Calculated properties

When an extra Au atom in amorphous HfSiO4 (charge +1, mean over cells' lowest sites) is calculated with r2SCAN (remark: a learned potential made the glass), the Au Bader charge is 0.49 e and the total magnetisation is 0.0 Bohr magnetons.
We ran r2SCAN on vacancy-mediated migration of gold in TiSi (titanium monosilicide) [Pnma] (on Ti's site, paired with a vacancy of Ti, axes b < c < a) and found that its Q$_{Bader}$(Au), lowest-energy state is -0.89 e, its magnetic moment of the gold atom in the minimum-energy configuration is 0 Bohr magnetons, its defect relaxation volume in the ground state is 2.8 Å³, its d$_{min}$(Au-Si) in the lowest-energy configuration is 2.38 angstrom and its d$_{min}$(Au-Ti) in the lowest-energy configuration is 3.06 angstrom.
When interstitial gold diffusion in Nb$_4$N$_3$ [I4/mmm] is calculated with r2SCAN, the q$_{Bader}$(Au) at the transition state is -1.18 e, the transition-state gold magnetic moment is 0 Bohr magnetons, the V$_{rel}$ (saddle point) is 25.6 Å³, the shortest Au–Nb separation in the transition-state geometry is 2.46 angstrom and the shortest Au–N separation in the transition-state geometry is 2.96 angstrom.
When gold substituting for vanadium (Au$_{\mathrm{V}}$) in VN (vanadium mononitride) [P-6m2] is calculated with r2SCAN, the net Bader charge of gold is 0.23 e, the Au magnetic moment is 0 Bohr magnetons, the V$_{rel}$ is 7.5 Å³, the nearest Au–N separation is 2.25 angstrom and the nearest Au–V separation is 2.62 angstrom.
When Au migration by the interstitial mechanism in TaN [P-62m] is calculated with r2SCAN, the q$_{Bader}$(Au) at the transition state is -0.91 e, the transition-state gold magnetic moment is 0 Bohr magnetons, the V$_{rel}$ (saddle point) is 24.9 Å³, the shortest Au–N separation in the transition-state geometry is 2.12 angstrom and the shortest Au–Ta separation in the transition-state geometry is 2.33 angstrom.
When gold substituting for aluminum (Au$_{\mathrm{Al}}$) in IrAl [Pm-3m] is calculated with r2SCAN, the net Bader charge of gold is -0.37 e, the Au magnetic moment is 0 Bohr magnetons, the V$_{rel}$ is 6.1 Å³, the nearest Au–Ir separation is 2.70 angstrom and the nearest Au–Al separation is 2.96 angstrom.
We ran r2SCAN on Au_Nb substitutional defect in amorphous Ni$_{60}$Nb$_{40}$ (mean over sites) (remark: a learned potential made the glass) and found that its Au Bader charge is -0.91 e, its volume of the Bader basin of Au is 19.9 Å³, its μ(Au) is 0 Bohr magnetons and its NN distance around Au is 2.64 angstrom.